At the r²SCAN+U level, monoclinic Zn₃W₃O₈ in Cm, #8 (remark: the magnetic order is undecided) shows a maximum on-site magnetic moment of 0.87 μ_B and a Js of 0.00 T. At the perturbation theory (r²SCAN) level, rocksalt calcium polonide (temperature: 300, bands: hse06, carriers: electrons, doping: 19) shows an ε∞ (AMSET input) of 6.8. At the DFT (r2SCAN) level, Pt7Al3O6 in R-3m shows an average volume per atom of 11.8 Å3/atom. At the anisotropic Eliashberg theory in PBEsol level, rock-salt ZrN in Fm-3m shows a superconducting transition temperature from anisotropic Eliashberg theory of 8.9 K. In the lab, it shows a superconducting temperature of 9.8 K (B1 (NaCl), maximum reported, may be off-stoichiometric). According to Boltzmann transport at a constant relaxation time (r²SCAN's bands fitted to HSE06's, with spin-orbit coupling), wurtzite mercury(II) telluride has a power factor S²σ at optimal hole doping at room temperature for a relaxation time of 10 fs of 3.5 μW/(cm K²), a (S²σ)_max for hole doping along the highest-PF axis (CRTA, τ = 10 fs, T = 300 K) of 3.9 μW/(cm K²), an intrinsic (undoped) thermoelectric power at room temperature of -74 μV/K, an inertial (conductivity) effective mass at room temperature with 10²⁰ holes/cm³ of 0.66 m0, a S (p-type, 10²⁰ cm⁻³, 300 K, constant τ) of 90 μV/K and a thermoelectric power factor (PF) anisotropy ratio, best/worst axis, with hole doping optimised for the best axis (T = 300 K) of 1.2. According to HSE06 with spin-orbit coupling, Ge2Bi2Po3Te2 in P-3m1 has a spin–orbit lowering of the HSE06 gap Eg of 0.65 eV. According to DFT (PBEsol), trigonal Na₆Zn₅Mo₁₁N₂₂ in P3m1, #156 has an average volume per atom of 10.6 Å3/atom. According to Boltzmann equation in PET-MAD, on a structure that the potential relaxed and DFT didn't, monoclinic Na₂CuAuO₄ in P2/m, #10 (temperature: 300) has a Tr(κL)/3 at room temperature (BTE, ML interatomic potential) of 10.47 W/(m·K), a MLIP-BTE lattice thermal conductivity κL in the best-conducting direction at room temperature of 24.20 W/(m·K), a lowest principal lattice thermal conductivity (LTC) at room temperature from a phonon BTE calculation with a machine learning potential (MLP) of 2.45 W/(m·K), a ratio of maximum to minimum directional lattice thermal conductivity at room temperature from the Boltzmann transport equation with a machine learning interatomic potential of 9.90, an orientation-averaged phonon thermal conductivity at room temperature excluding phonon-isotope scattering (BTE with MLIP force constants) of 10.52 W/(m·K) and a mean ratio of phonon linewidth to phonon frequency at room temperature from the Boltzmann equation with MLIP force constants of 2.89 %. According to DFT (r2SCAN), rhombohedral MgSc(CN₂)N in R3m, #160 has a modulus of rigidity of 39 GPa and an E of 107 GPa. According to r²SCAN+U, monoclinic Mn₅Ti₃Ge₂O₂₀ in P2/m, #10 has an average volume per atom of 9.6 Å3/atom. At the r²SCAN+rVV10 level, tetragonal Sr₄Hf₃O₁₀ in I4/mmm, #139 shows an average volume per atom of 14.4 Å3/atom. According to hybrid DFT (HSE06), Be4SeS3 in P-43m has a net magnetic moment μ of 0.00 μB per atom.